First-principles data

1. HfSiSe [#129], r2SCAN-optimized geometry: LAK areal ballistic conductance for transport normal to the (001) plane 0.0753 ×10¹⁵ S/m², areal ballistic conductance for transport normal to the (100) plane 0.304 ×10¹⁵ S/m², areal ballistic conductance for transport normal to the (110) plane 0.276 ×10¹⁵ S/m², areal ballistic conductance for transport normal to the (101) plane 0.288 ×10¹⁵ S/m², areal ballistic conductance for transport normal to the (111) plane 0.269 ×10¹⁵ S/m²
2. zinc-blende BN, B vacancy, 1×10²⁰ cm⁻³ of defects in the -3 charge state, neglecting phonon-carrier scattering: r2SCAN + T-matrix and Boltzmann transport (remark: this method missed its lab check on dopants that give free carriers; the defect's scattering is probably a little low; a lower structure may have been missed; this charge state may not be the stable one) lattice contribution to the thermal conductivity at 200 K 879 W/m-K, lattice contribution to the thermal conductivity at 400 K 331 W/m-K, lattice contribution to the thermal conductivity at 600 K 252 W/m-K
3. non-crystalline In-Ga oxide of metal composition In:Ga = 1:1, O atom (bonded to 2 In and 2 Ga; 3.37 Å from the defect) at an O vacancy (charge 0; the missing O was bonded to 1 In and 2 Ga; nearest metals Ga at 1.6 Å, In at 1.6 Å, Ga at 2.7 Å, Ga at 3.0 Å and In at 3.2 Å): r²SCAN (remark: not checked against measurements; a learned potential made the glass; with the core hole its sign may differ) initial-state ΔBE(O 1s) vs. the O mean in the defect-free film -0.23 eV, defect-induced initial-state shift in the O 1s binding energy of the same atom -0.37 eV
4. reaction Rh(Me-amd)(CO)2(g) + NH3(g) → Rh(s) + 3 HCN(g) + 2 CO(g) + 5/2 H2(g) + CH4(g), Me-amd: N,N'-dimethylacetamidinate: CCSD(T) with measured sublimation enthalpies Δ_rH(298 K) 3.78 eV